Simulation summary

[DFT-LDA] Ti2Sn in P63/mmc, (11-20) surface, 9.4 Å film (remark: doubtful: it includes the strain energy of another functional's geometry): surface formation energy = 1.64 J m⁻²
[DFT (PBEsol)] lead monoselenide (PbSe), (110)-cut slab, about 9 Å thick, with Sn for the outermost Pb: ionization energy = 4.95 eV
[DFT (PBEsol)] scandium monoselenide (ScSe), (001)-cut slab, about 8 Å thick, with Pb for the outermost Sc: density of states within about 0.2 eV of the Fermi energy = 0.509 states/eV per atom
[r2SCAN meta-GGA] NiAl in P213: density of states within about 0.2 eV of the Fermi energy = 0.285 states/eV per atom
[MACE-MPA-0+D3(BJ) (machine-learned potential)] Hf₂ZrTiS₈ in P2/m: excess enthalpy over a mechanical mixture of P3̄m1 HfZrS₄ and P3̄m1 HfTiS₄ = 1.285 meV atom⁻¹
[DFT (PBE)] ScAlN₂ in P4/mmm: volume per atom = 10.2 Å^3/atom
[SevenNet-l3i5 (machine-learned potential)] YScInN₃ (010) surface in Imm2, 7.0 Å film: surface formation energy = 0.85 J m⁻²
[HSE06 hybrid DFT] Hf2ZrTiO8 in P-42m, neutral Hf vacancy, 24-atom cell: theoretical largest gap near EF = 3.005 eV, theoretical electronic gap between occupied and empty levels = 0.168 eV, total magnetic moment per cell = 0.000 μB, highest spin magnetic moment among all atomic sites = 0.378 μB